Simulation summary

HSE06 run on cubic Y2O3 in Ia-3, Ni on Y's site, charge -1, spin 1, on the Y site with 6 O at a mean 2.28 Å, about S6 symmetry, nucleus: Y with 6 O at 2.22 to 2.36 Å, 3.97 Å from the atom with the most spin, mean of 6 alike (remark: hardly checked against measurements for such a metal; the isotropic part lacks core polarization) finished: ⁸⁹Y hyperfine A-tensor eigenvalue of smallest magnitude = -0.25 MHz, intermediate-magnitude principal value of the ⁸⁹Y hyperfine tensor = -0.36 MHz, largest-magnitude principal component of A(⁸⁹Y) = -0.55 MHz
HSE06 run on monoclinic HfO2 in P21/c, Al on Hf's site next to Y on Hf's site, charge -1, spin 1/2, about C1 symmetry, nucleus: Y with 7 O at 2.14 to 2.53 Å, part of the defect, 2.53 Å from the atom with the most spin (remark: this charge is never the stable one; the isotropic part lacks core polarization) finished: ⁸⁹Y hyperfine A-tensor eigenvalue of smallest magnitude = -7.60 MHz, intermediate-magnitude principal value of the ⁸⁹Y hyperfine tensor = -7.64 MHz, largest-magnitude principal component of A(⁸⁹Y) = -13.9 MHz